Simulation summary

PBEsol predicts that a (010) film of Pt5In (about 12 Å thick) has a D(E) averaged from about 0.2 eV below to about 0.2 eV above E$_F$ of 0.980 states/eV per atom.
rVV10 predicts that a two-dimensional structure of SbSe$_2$ (space group No. 166) (4 monolayers) has a D(E) averaged from about 0.2 eV below to about 0.2 eV above E$_F$ of 0.710 states/eV per atom.
HSE06 gives the (10-10) surface of Sc2GeN (space group P63/mmc) (13.9 Å film) a D(E) averaged from about 0.2 eV below to about 0.2 eV above E$_F$ of 0.280 states/eV per atom.
PBEsol predicts that a (110) slab of CrGeO$_4$ (space group No. 109) (8.8 Å thick film) has a D(E) averaged from about 0.2 eV below to about 0.2 eV above E$_F$ of 0.312 states/eV per atom, a spin polarisation near the Fermi level of 100 % and a largest on-site spin moment of 1.984 Bohr magnetons.